Formula & Space group & Case & Functional & Result \\
\hline
Au$_{8}$Al(100) surface & C2/m, #12 & 17.6 Å thick film & DFT (r2SCAN) & density of states within about 0.2 eV of the Fermi level 0.298 states/eV per atom \\
BaCaIr$_{2}$N$_{2}$ & P$\bar{4}$m2, #115 & neutral Ca-on-Ir antisite defect, 24-site supercell & DFT (r2SCAN) & mean outward shift of the defect site's first shell of neighbours 0.100 Å; largest shift of a host atom 0.350 Å \\